Calculated properties

PBE predicts that Cs2CuMnCl6 [I4/mmm] has a volume of 29.3 Å³ per atom.